Simulation summary

r²SCAN predicts that Sc2PBi in P63/mmc has a bulk modulus of 80 GPa. WC gives BaF₂ in P6₃/mmc (at 4 GPa) an electron effective mass m* of 0.58 m_e.